Simulation summary

We ran LAK on r²SCAN geometries on 4H-SiC (P63mc) doped with oxygen to 1.3×10²¹ cm⁻³ (2.78% of the silicon sites) (q = 0 dopants repeated periodically, hexagonal site bonded to 4 C, r2SCAN lattice constants of the undoped host, Cₛ site symmetry, spin-orbit omitted) (remark: not checked against measurements; another form is close in energy, and other methods may prefer it; one dopant per cell can't show mixed charge states) and found that its free-carrier-to-dopant ratio n_free/N_dop (carriers in host bands) is 0.00.